DFT results

manganese aluminum (MnAl) [#221], +0.8% equibiaxial strain in (110) / optPBE-vdW / lowest optical phonon at the zone centre (negative if imaginary) 311.8 cm⁻¹
Mg6SeTe5 [#146], biaxially strained by +3% in the (10-10) plane, cell otherwise fixed / DFT-PBEsol / lowest optical phonon at the zone centre (negative if imaginary) 42.49 cm⁻¹
Ca2ZnNi2 intermetallic [#71], +0.8% equibiaxial strain in (100) / DFT (r2SCAN) / lowest optical phonon at the zone centre (negative if imaginary) 98.42 cm⁻¹
Ti4PtLi intermetallic [#123], biaxially strained by -2.4% in the (110) plane, cell otherwise fixed / DFT (r2SCAN) / lowest optical phonon at the zone centre (negative if imaginary) 116.5 cm⁻¹
Al2Ga2N3As [#156], at 10 GPa / DFT (r2SCAN) / lowest optical phonon at the zone centre (negative if imaginary) 41.92 cm⁻¹
rhombohedral Bi2Se3 [R-3m], +2.4% uniaxial strain along [11-20] / r2SCAN+D3(BJ) / lowest optical phonon at the zone centre (negative if imaginary) 38.97 cm⁻¹
MnFe2Co3 intermetallic [#123], biaxially strained by +2.4% in the (110) plane, cell otherwise fixed / DFT (r2SCAN) / lowest optical phonon at the zone centre (negative if imaginary) 141.1 cm⁻¹
SiBr4 [I-42m] / vdW-DF2 / lowest optical phonon at the zone centre (negative if imaginary) 37.19 cm⁻¹
chalcopyrite magnesium silicon arsenide [#122] / DFT (r2SCAN) / lowest optical phonon at the zone centre (negative if imaginary) 85.98 cm⁻¹ / mean lattice thermal conductivity at 300 K 21.88 W/(m K) / lattice thermal conductivity across the c axis at 300 K 21.84 W/(m K) / lattice thermal conductivity along the c axis at 300 K 21.94 W/(m K) / mean lattice thermal conductivity at 300 K with a single isotope of each element 22.14 W/(m K)
ZnPtSi4N4 [#132] / DFT-PBEsol / lowest optical phonon at the zone centre (negative if imaginary) -28.37 cm⁻¹ / mean electronic relative permittivity 4.848 / long-wavelength refractive index (mean over directions) 2.202
Rb2NaCaF6 (rubidium sodium calcium fluoride) [#225], at 6 GPa / hybrid DFT (HSE06) / lowest optical phonon at the zone centre (negative if imaginary) -47.19 cm⁻¹
NaCaLaBr6 (sodium calcium lanthanum bromide) [#143], -1.5% equibiaxial strain in (11-20) / DFT (r2SCAN) / lowest optical phonon at the zone centre (negative if imaginary) 47.52 cm⁻¹ / mean electronic relative permittivity 3.846 / long-wavelength refractive index (mean over directions) 1.961